The Se_O defect in sinoite (disilicon dinitride oxide) (substituted fraction x = 1/12) was studied in r²SCAN+D3(BJ)-ATM, where its calculated maximum gap around the Fermi energy equals 5.205 eV and its calculated E_LUMO − E_HOMO equals 5.205 eV.
Within r²SCAN+D3(BJ), Ba2Cu2HfS5 [C2/m] is found to have a calculated maximum gap around the Fermi energy of 0.365 eV and a calculated E_LUMO − E_HOMO of 0.365 eV.
Within HSE06, the neutral V_H defect in a sheet of HI₂La (64 atoms/cell) is found to have a calculated maximum gap around the Fermi energy of 2.547 eV, a calculated E_LUMO − E_HOMO of 1.239 eV, a total spin magnetic moment of the cell of 1 μB and a maximum spin magnetic moment on a single atom of 0.068 μB.
Within PBEsol, a neutral O vacancy (next to 1 Cd, 2 In and 1 Mg) in MgCdIn4O8 [C2/m] (28-atom cell) is found to have a calculated maximum gap around the Fermi energy of 0.393 eV and a calculated E_LUMO − E_HOMO of 0.393 eV.
Within r2SCAN, the Se_O defect (site 2 of 3) in huntite C₄CaMg₃O₁₂ (substituted fraction x = 1/24) is found to have a calculated maximum gap around the Fermi energy of 3.586 eV and a calculated E_LUMO − E_HOMO of 3.586 eV.
The Ge_Sb defect (site 2 of 3) in ordered In₀.₅Al₀.₅P₀.₂₅Sb₀.₇₅ [No. 1] (substituted fraction x = 1/12) was studied in r2SCAN, where its calculated maximum gap around the Fermi energy equals 0.518 eV and its calculated E_LUMO − E_HOMO equals 0.000 eV.
Within GW (G0W0 from r²SCAN), the Ca_Te defect (6-fold site) in β-arsenic telluride [No. 166] (substituted fraction x = 1/21) is found to have a calculated maximum gap around the Fermi energy of 0.715 eV and a calculated E_LUMO − E_HOMO of 0.715 eV. In the lab, undoped As2Te3 (amorphous) shows an optical gap of 0.83 eV (298 K, Tauc gap).
Within WC, Al₂BInP₄ [No. 38] is found to have a calculated maximum gap around the Fermi energy of 0.520 eV and a calculated E_LUMO − E_HOMO of 0.520 eV.
Within LDA, Hf substituting for Ta in Ta2W2O11 [R-3m] (1 in 4) is found to have a calculated maximum gap around the Fermi energy of 2.472 eV and a calculated E_LUMO − E_HOMO of 0.000 eV.
Within PBEsol, Zr substituting for Cd in ilmenite CdSnO3 [R-3] (1 in 8) is found to have a calculated maximum gap around the Fermi energy of 1.024 eV and a calculated E_LUMO − E_HOMO of 0.000 eV. Experimentally, undoped CdSnO3 (ilmenite, R-3) has a band gap of 3.07 eV.
Within HSE06, CuO₆Y₃ [No. 2] is found to have a calculated maximum gap around the Fermi energy of 2.898 eV and a calculated E_LUMO − E_HOMO of 2.336 eV.
Within r²SCAN+rVV10, the S_O defect in anti-Ruddlesden–Popper Bi₂Ca₄O (substituted fraction x = 1/5) is found to have a calculated maximum gap around the Fermi energy of 1.186 eV and a calculated E_LUMO − E_HOMO of 1.186 eV.
The Sb_Se defect (site 4 of 4) in 4M-yttrium fluoroselenide (substituted fraction x = 1/16) was studied in PBE0 (remark: doubtful: the run may have ended in a false, metastable or unconverged electronic or spin state), where its calculated maximum gap around the Fermi energy equals 1.660 eV and its calculated E_LUMO − E_HOMO equals 0.326 eV.
The neutral As_In defect (site 1 of 6) in ordered InP₀.₈₇₅As₀.₁₂₅ [No. 38] (32 atoms/cell) was studied in HSE06, where its calculated maximum gap around the Fermi energy equals 0.397 eV and its calculated E_LUMO − E_HOMO equals 0.397 eV.
Within HSE06, the neutral V_Se defect (site 4 of 7) in Cs₃PSe₇Sn [No. 2] (24 atoms/cell) is found to have a calculated maximum gap around the Fermi energy of 2.190 eV and a calculated E_LUMO − E_HOMO of 2.190 eV. Measurements on undoped Cs3PSe7Sn (triclinic, P-1) find a band gap of 2.09 eV.
The Ta_Hf defect in ordered MgHf₀.₅Ti₀.₅N₂ [No. 10] (substituted fraction x = 1/4) was studied in r2SCAN, where its calculated maximum gap around the Fermi energy equals 0.943 eV and its calculated E_LUMO − E_HOMO equals 0.000 eV.